Calculated properties

[r2SCAN+D3(BJ)] (11-20)-oriented rhombohedral In2Ga3AsSb4 surface [R3m], 4.4-Å-thick slab: conduction band minimum below the vacuum level = 3.8 eV
[hybrid DFT (HSE06)] (11-20)-oriented rhombohedral Cd3Hg2SeTe4 surface [R3m], 4.5-Å-thick slab: conduction band minimum below the vacuum level = 3.4 eV
[DFT (r2SCAN)] (101)-oriented tetragonal Ag2HgBr4 surface [I-42m], 5.4-Å-thick slab: conduction band minimum below the vacuum level = 4.2 eV
[DFT (PBEsol)] (100)-oriented monoclinic Sr3V2O8 surface [C2], 13.1-Å-thick slab: conduction band minimum below the vacuum level = 2.6 eV
[DFT (r2SCAN)] zircon-type LuVO4 [I41/amd], (100) surface, 3.5 Å film: conduction band minimum below the vacuum level = 3.7 eV
[DFT (r2SCAN)] (010)-oriented orthorhombic-I ZrO2 surface, 15.1-Å-thick slab: conduction band minimum below the vacuum level = 3.4 eV; vs observed: ZrO2 (phase not stated): electron affinity 2.4 eV
[DFT (r2SCAN)] (110)-oriented tetragonal ordered Hg0.5Zn0.5Se surface [I-42d], 8.3-Å-thick slab: conduction band minimum below the vacuum level = 4.3 eV
[HISS] MgSnAt4, neutral tin vacancy (VSn) in a sheet, 36 atoms per supercell: conduction band minimum below the vacuum level = 6.0 eV